DFT results

Within r2SCAN+SOC, the (110) face of Ta2S3 in P2_1/m (thickness t = 11.4 Å) (remark: doubtful: it includes the strain energy of another functional's geometry) is found to have a surface energy of 1.51 J/m². The (11-20) surface of BaIrNiCu in R3m (4.2 Å film) was studied in MACE-MPA-0 (machine-learned potential), where its surface energy equals 1.06 J/m². The (001) face of Ni2Cu in I4_1/amd (thickness t = 10.5 Å) was studied in PET-OMat-S (machine-learned potential), where its surface energy equals 2.05 J/m². Within MACE-MPA-0 (machine-learned potential), the (001) face of NiCu6 in C2/m (thickness t = 15.0 Å) is found to have a surface energy of 1.52 J/m². The (100) face of TiPdNiAu in I-4m2 (thickness t = 7.7 Å) was studied in r2SCAN+rVV10, where its surface energy equals 2.41 J/m². Within DFT-r2SCAN, the (110) surface of Sc2RuCo in P4/mmm (8.8 Å film) is found to have a surface energy of 2.09 J/m². Within HISS, the (100) surface of KPbF2Br in Cmcm (8.9 Å film) (remark: doubtful: it includes the strain energy of another functional's geometry) is found to have a surface energy of 0.29 J/m². The (110) surface of V3Mn2Co in P4/mmm (8.1 Å film) was studied in DFT-PBEsol, where its surface energy equals 3.00 J/m².